Calculated properties

monoclinic CoFe$_{3}$Li$_{4}$O$_{8}$ (space group Pm) was studied in r2SCAN+U, where its crystal density equals 3.64 g/cm^3 and its decomposition energy ΔE$_{d}$ (compound minus competing phases) equals 50 meV/atom.
monoclinic Co$_{2}$LiO$_{4}$ (space group C2/c) was studied in r2SCAN+U+rVV10, where its crystal density equals 5.00 g/cm^3 and its decomposition energy ΔE$_{d}$ (compound minus competing phases) equals 14 meV/atom.